DFT results

| formula | symmetry | system | theory | remark | result |
|---|---|---|---|---|---|
| Th2Al3Si4 | Cmce | (010) surface | RPBE | on (010), next to Al and Th | RPBE activation energy for N2 dissociation from the gas phase 1.16 eV |
| (10-10) Rb3As surface | P6_3/mmc | - | RPBE | on (10−10), next to As and Rb | RPBE activation energy for N2 dissociation from the gas phase 3.71 eV; dissociative chemisorption energy of N2 with fragments on neighbouring sites at the RPBE level 1.74 eV; RPBE transition-state energy for N2 dissociation 3.711 eV |
| (110) ZrCoGa2 surface | I4mm | - | RPBE | on (110), next to Co, Ga and Zr | RPBE activation energy for N2 dissociation from the gas phase 1.07 eV; RPBE activation energy for N2* dissociation 1.59 eV; RPBE transition-state energy for N2 dissociation 1.07 eV; dissociative chemisorption energy of N2 with fragments on neighbouring sites at the RPBE level -0.45 eV |
| (01-11) W2Al surface | P-3m1 | - | RPBE | on (01−11), next to W | RPBE activation energy for N2 dissociation from the gas phase 0.14 eV |